Simulation summary

We ran GGA-PBEsol on LaYSbO2 (space group I4mm) and found that its volume is 20.6 Å³ per atom.